Crystal  Case  Theory  Remark  Result
water molecule taken up intact or as two OH groups by a loosely packed amorphous InGaZnO4 network of density 5.53 g/cm³  at a site beside a void where it rests at charge 0 as two hydroxyls, with O bonded to In at 2.11 Å, In at 2.16 Å, and O bonded to Ga at 1.89 Å, Zn at 2.02 Å, Fermi level at the conduction band minimum, against water vapour  HISS  a learned potential made the glass; not checked against measurements, and a related check on crystals missed; without dispersion; one site in one model  formation energy (charge 0) -1.54 eV
cyclic C(C(C)(CH3))CHCHC(CH)CHCH adsorbed on Ru(10-11)  -  r²SCAN+rVV10//rev-vdW-DF2  the same calculation in rev-vdW-DF2 missed its lab check  formation energy (against CH4(g) and H2(g)) 8.28 eV
RhF adsorbed on AlF-precovered Rh(111) with 9.9 AlF per nm²  1.01 nm² cell  r²SCAN+rVV10//rev-vdW-DF2  the same calculation in rev-vdW-DF2 missed its lab check on clean surfaces; the layer rearranges into a higher form than its reference, and a lower one may exist; an adsorbed state may be short-lived; the slab's lower magnetic state isn't used  formation energy (against Rh(s), HF(g) and H2(g)) 0.10 eV; change in adsorption energy from the clean surface (positive if weaker) -0.92 eV
CHCHCHCHCH on the (110) surface of molybdenum  -  r²SCAN+rVV10//rev-vdW-DF2  the same calculation in rev-vdW-DF2 missed its lab check  formation energy (against CH4(g) and H2(g)) 3.42 eV